Computed values

At the rev-vdW-DF2 level, CH3/Al3Sc(111) (Al/Sc termination, acac precoverage 2.5 × 10¹⁴ cm⁻²) (2.03 nm² cell, acac: acetylacetonate) shows a shortest adsorbate-to-substrate C–Al bond distance of 2.10 angstrom, a shortest adsorbate-to-substrate C–Sc bond distance of 2.70 angstrom and a longest intra-adsorbate C-H bond length of 1.11 angstrom.